First-principles data

amorphous HfO2 with 6.7 OH per nm², reaction O-H* + Hf(OtBu)4 → O-Hf(OtBu)3* + tBuOH (Hf(OtBu)4 = tetrakis(tert-butoxo)hafnium) at a full inhibitor layer of acetic acid (bound by AcOH + OH* → C2H3O2* + H2O; 6.7 per nm²), less one molecule per cell,, 1.19 nm² cell
functional: HSE06-D3(BJ)//r2SCAN+rVV10
remark: not checked against measurements; a higher saddle may lie on the way; a surface atom is drawn up, over an unknown barrier; an unconfirmed saddle; one patch of a glass that a learned potential made
ETS relative to the separated reactants: 0.29 eV
ΔETS, inhibited minus uninhibited surface, each at its best site: 2.42 eV

a-Si₃N₄ with 4.3 NH₂/nm² and 4.3 NH/nm², reaction [C6H5S]* + MoO2Cl2 → Cl* + [C6H5S]MoO2Cl at a full inhibitor layer of benzenethiol (bound by PhSH + NH2* → C6H5S* + NH3; 3.4 per nm²), less one molecule per cell,, 1.16 nm² cell
functional: HSE06-D3(BJ)//r2SCAN+rVV10
remark: not checked against measurements; its edge-sharing tetrahedra may be unusually reactive; one patch of a glass that a learned potential made; the slab has a lower form
ETS relative to the separated reactants: 1.02 eV
ETS − EIS, with the adsorbed state as initial state (IS): 2.26 eV
energy of the adsorbed products relative to the separated reactants: -0.84 eV
reaction energy between isolated reactants and isolated products: 0.25 eV

Ru(0001) (clean surface), reaction Hf(NEtMe)4 → C12H31HfN4* + H* (by C-H scission; Hf(NEtMe)4 = tetrakis(ethylmethylamido)hafnium) at a full inhibitor layer of 3-hexyne (bound by hexyne → C6H9* + ½ H2; 3.2 per nm²), 1.57 nm² cell
functional: rev-vdW-DF2//r2SCAN+rVV10
remark: not checked against measurements
ETS relative to the separated reactants: 1.48 eV
ETS − EIS, with the adsorbed state as initial state (IS): 2.18 eV
ΔETS, inhibited minus uninhibited surface, each at its best site: 4.18 eV
energy of the adsorbed products relative to the separated reactants: 0.85 eV

amorphous Al₂O₃ with 7.2×10¹⁴ OH/cm², reaction MoCl5 → MoCl4* + Cl* at a full inhibitor layer of CF3C2H4SH (bound by CF3C2H4SH + OH* → C3H4SF3* + H2O; 2.7 per nm²), less one molecule per cell,, 1.11 nm² cell
functional: HSE06-D3(BJ)//r2SCAN+rVV10
remark: not checked against measurements; from a constrained structure, not a true saddle; one patch of a glass that a learned potential made; the slab has a lower form
ETS relative to the separated reactants: -0.60 eV
ETS − EIS, with the adsorbed state as initial state (IS): 1.44 eV
ΔETS, inhibited minus uninhibited surface, each at its best site: 1.37 eV

amorphous SiO2 with 4.1 OH per nm², reaction [C2H2N3]* + Ru(EtCp)2 → EtCp* + [C2H2N3]Ru(EtCp) (Ru(EtCp)2 = bis(ethylcyclopentadienyl)ruthenium) at a full inhibitor layer of 1,2,4-triazole (bound by triazole + OH* → C2H2N3* + H2O; 3.4 per nm²), less one molecule per cell,, 1.45 nm² cell
functional: rev-vdW-DF2//r2SCAN+rVV10
remark: not checked against measurements; a higher saddle may lie on the way; from a constrained structure, not a true saddle; one patch of a glass that a learned potential made; the slab has a lower form
ETS relative to the separated reactants: 2.69 eV
ETS − EIS, with the adsorbed state as initial state (IS): 3.54 eV

W(110) (clean surface), reaction AlMe3 → C3H8Al* + H* (by C-H scission; AlMe3 = trimethylaluminium) at a full inhibitor layer of acetic acid (bound by AcOH → C2H3O2* + ½ H2; 7.4 per nm²), less one molecule per cell,, 1.48 nm² cell
functional: r2SCAN+rVV10
remark: not checked against measurements; the inhibitors move aside, over an unknown barrier
ETS relative to the separated reactants: 0.26 eV
ETS − EIS, with the adsorbed state as initial state (IS): 0.71 eV
ΔETS, inhibited minus uninhibited surface, each at its best site: 2.08 eV
energy of the adsorbed products relative to the separated reactants: -0.39 eV

Mo(110) (clean surface), reaction SiH2(NEt2)2 → SiH(NEt2)2* + H* (SiH2(NEt2)2 = bis(diethylamino)silane) at a full inhibitor layer of (dimethylamino)trimethylsilane (bound by SiMe3(NMe2) → SiC5H14N* + ½ H2; 2.0 per nm²), less one molecule per cell,, 1.54 nm² cell
functional: optB88-vdW//r2SCAN+rVV10
remark: not checked against measurements
ETS relative to the separated reactants: -3.01 eV
ETS − EIS, with the adsorbed state as initial state (IS): 0.11 eV
energy of the adsorbed products relative to the separated reactants: -3.36 eV

bare Cu(111), reaction HfCp(NMe2)3 → C11H22HfN3* + H* (by C-H scission; HfCp(NMe2)3 = (cyclopentadienyl)tris(dimethylamido)hafnium) at a full inhibitor layer of butylphosphonic acid (bound by BuPO3H2 → PC4H10O3* + ½ H2; 5.4 per nm²), 1.48 nm² cell
functional: rev-vdW-DF2//r2SCAN+rVV10
remark: not checked against measurements; a surface atom is drawn up, over an unknown barrier; from a constrained structure, not a true saddle; the inhibitors move aside, over an unknown barrier
ETS relative to the separated reactants: 3.41 eV
ETS − EIS, with the adsorbed state as initial state (IS): 3.90 eV
ΔETS, inhibited minus uninhibited surface, each at its best site: 3.75 eV

H/O/TiN(111) with a full O layer on the next-layer N sites and an H:O ratio of 1:3, H sitting on O, reaction O-[C5H13O2Si]* + Hf(NMe2)4 → O-Hf(NMe2)3* + [C5H13O2Si]NMe2 (Hf(NMe2)4 = tetrakis(dimethylamido)hafnium) at a full inhibitor layer of trimethoxy(propyl)silane (bound by Si(nPr)(OMe)3 + H* → SiC5H13O2* + CH4O; 1.8 per nm²), 1.62 nm² cell
functional: rev-vdW-DF2//r2SCAN+rVV10
remark: not checked against measurements; from a constrained structure, not a true saddle; other bonds change too
ETS relative to the separated reactants: 3.82 eV
ETS − EIS, with the adsorbed state as initial state (IS): 4.62 eV

a-SiOCN containing 11 at.% H (Si₄₀O₄₀N₁₈C₁₀H₁₄ cell), reaction Si-O + H2 → Si-H + H-O of one molecule with one Si-O bond, mean over 3 typical bonds
functional: r2SCAN+rVV10
remark: barely checked against measurements; the glass is a bond-switching model; probably about 0.2 eV too low, to judge by coupled cluster on molecules; at some sites the attacked bond doesn't fully break
transition state energy ETS (referenced to the free gas and pristine glass): 2.80 eV
energy barrier relative to the most stable pre-reaction complex at the bond: 2.80 eV

hydrogenated amorphous silicon carbonitride (SiCN:H) with 39% H (modelled as Si36N22C28H54), reaction Si-N + NH3 → Si-NH2 + H-N of one molecule with one Si-N bond, at one 1.72 Å bond picked as typical, with the attacked Si bonded to 3 N and 1 C, and the leaving N to 1 H and 2 Si at angles of 118° and 128° to the bond
functional: r2SCAN on r2SCAN+rVV10 geometries
remark: barely checked against measurements; the glass is a bond-switching model; other bonds change too; probably about 0.2 eV too low, to judge by coupled cluster on molecules; the highest of 2 saddles
transition state energy ETS (referenced to the free gas and pristine glass): 3.21 eV
energy barrier relative to the most stable pre-reaction complex at the bond: 2.67 eV

amorphous TiO₂ with 4.1×10¹⁴ OH/cm², reaction O-H* + MoO2Cl2 → O-MoO2Cl* + HCl at a full inhibitor layer of ethanol (bound by EtOH + OH* → C2H5O* + H2O; 4.1 per nm²), less one molecule per cell,, 1.46 nm² cell
functional: ωB97M-V//r2SCAN+rVV10
remark: not checked against measurements; from a constrained structure, not a true saddle; one patch of a glass that a learned potential made; the products lie above the transition state
ETS relative to the separated reactants: -0.21 eV
ΔETS, inhibited minus uninhibited surface, each at its best site: 0.57 eV